First-principles data

Q: What does DFT-LDA give for FeCo$_{2}$PtN (P4/mmm) (at 6 GPa)?
A: The net magnetic moment μ is 1.13 μB/atom.

Task: estimate the DFT (PBEsol) result for CaZn2O3 (Pmmn).
Answer: heat of formation -1.94 eV per atom